Crystal; Theory; Remark; Result
one Cu adatom on strained Ta(110) (εxx = εyy = +1.5%); r²SCAN+rVV10; not checked against measurements; Ed (hopping, easiest direction) 0.331 eV
isolated Ru adatom on Cu(100) with 0.25 ML of Ru substituted into the surface layer; r²SCAN+rVV10; "not checked against measurements; the slab's magnetism may be an artefact; the added element's arrangement is assumed"; "Ed (hopping, easiest direction) 0.956 eV; Ea for exchange with a surface atom 0.377 eV"
lone In ad-atom on Ru(0001); r²SCAN+rVV10; "this method missed its lab check on barriers; the program warned about an electronic state"; Ed (hopping, easiest direction) 0.084 eV
lone N ad-atom on W(110); DFT (PBEsol); the same calculation in r2SCAN+rVV10 missed its lab check on barriers; Ed (hopping, easiest direction) 0.714 eV
lone Co ad-atom on Mo(110); DFT (PBEsol); "the same calculation in r2SCAN+rVV10 missed its lab check on barriers; functionals disagree on its spin"; Ed (hopping, easiest direction) 0.538 eV
Rh adatom on bare TiC(100); RPBE; the same calculation in r2SCAN+rVV10 missed its lab check on barriers; Ed (hopping, easiest direction) 0.223 eV
one Ru adatom on strained Ir(111) (εxx = εyy = +1.5%); r²SCAN+rVV10; "not checked against measurements; functionals disagree on its spin"; Ed (hopping, easiest direction) 0.295 eV
lone Cr ad-atom on Co(0001); RPBE; "the same calculation in r2SCAN+rVV10 missed its lab check on barriers; functionals disagree on its spin"; Ed (hopping, easiest direction) 0.087 eV
adsorbed Mo monomer on compressively strained Rh(111) (3%, biaxial); DFT (PBEsol); not checked against measurements; Ed (hopping, easiest direction) 0.359 eV
a single Ti adatom on bare Si(100), with buckled dimers (p(2×2)); HSE06//r²SCAN+rVV10; "the same calculation in r2SCAN+rVV10 missed its lab check on barriers; assumes that the spin changes freely along the path"; Ed (hopping, easiest direction) 1.000 eV